[HSE] lithium tetrathioantimonate [Pmn2₁]: magnetic moment per atom = 0.00 Bohr magnetons per atom
[r²SCAN] RuCu48Sn15 [Fmm2] (remark: the magnetic order is undecided): magnetic moment per atom = 0.02 Bohr magnetons per atom